Calculated properties

- HgZnSe$_{2}$ in P3m1, (11-20) surface, thickness t = 4.1 Å: LDA (remark: doubtful: it includes the strain energy of another functional's geometry) surface energy 0.27 J m⁻²
- monoclinic InGaAl2N4 in Pm, carbon-for-nitrogen substitution (C_N) (next to 3 Al and 1 Ga), 6.25% C: PBE M$_{tot}$ per cell 1 Bohr magnetons, max. atomic spin moment m$_{s}$ 0.330 Bohr magnetons
- InBi, (100) slab, thickness of about 10 Å, with substitution of the outermost Bi by Sb: LDA density of states N(E) averaged over approximately E$_{F}$ ± 0.2 eV 0.354 states/eV per atom
- LaAlSi in I4$_{1}$md, neutral Al vacancy defect, relative to the pure elements, supercell of 30 atoms: PET-OMAD-S (machine-learned potential) defect formation energy 0.50 eV